Q: What does r²SCAN give for an In atom (bonded to 5 O; 3.29 Å from the defect) at an O vacancy holding one H (charge -1; as H on metal; the missing O was bonded to 1 In, 1 Ga and 1 Zn; nearest metals Ga at 1.8 Å, Zn at 2.1 Å, In at 2.3 Å, Zn at 2.9 Å and Zn at 3.2 Å) in amorphous InGaZnO4 of low density (5.24 g/cm³) (remark: such values missed their lab check, which had only other elements; a learned potential made the glass; it may ionize in a larger cell; metals trap two of the electrons, and in HSE06 such forms are almost never as stable as charge +1; the sign means little, as η is near 1)?
A: The ¹¹⁵In nuclear quadrupole coupling constant (C_Q) is -180 MHz and the electric field gradient asymmetry parameter is 1.

Task: estimate the r2SCAN+rVV10 result for RuCpEt(CO)2 adsorbed on amorphous SiO2 with 2.1 OSiMe3 and 2.1 OH per nm² (coverage 0.69 per nm², intact) (remark: one small patch, and a learned potential made the glass; the surface is metastable, as it has a lower form).
Answer: net charge of the adsorbed species by Bader partitioning -0.01 e and vacuum level shift ΔE_vac due to adsorption 0.06 eV